When AuNiIn (F-43m) is calculated with BEEF-vdW, the atomic volume is 20.6 Å^3/atom.
We ran DFT (PBEsol) on Ag3AlIn2Te6 (C2) and found that its K_0 is 46 GPa.
When Sr2Au2ZnSi5 (Amm2) is calculated with LDA (VWN), the DOS within ~0.2 eV of E_F is 0.372 states/eV per atom.
When Ga2Te2S (Cc) is calculated with r2SCAN+D3(BJ) (remark: doubtful: it includes the strain energy of another functional's geometry), the E_f is -0.55 eV/atom.